Crystal, Space group, Case, Functional, Result
Fe3CoNi8, Pmmm, "-3.6% biaxial strain in the (001) plane, other dimensions held", GGA-PBEsol, DOS near EF (about ±0.4 eV) 0.816 states/eV per atom; degree of spin polarisation around EF -49.96 %; maximum spin magnetic moment on a single atom 2.742 Bohr magnetons; strain energy 48.46 meV atom⁻¹; mean in-plane stress (negative in compression) -22.01 GPa
Bi3SbSe3Te3, R3m, "+4.5% shear, axes [11-20] and [1-100]", PET-MAD-S 1.6+D3(BJ) (machine-learned potential), strain energy 4.638 meV atom⁻¹; shear stress τ 1.059 GPa
hydrophilite (CaCl2), -, -, r2SCAN meta-GGA, direction-averaged hole mass mh (harmonic mean) 3.144 m_e
lead magnesium sulfide (PbMg3S4), R3m, at 4 GPa, BLYP, effective mass of electrons 0.79 m_e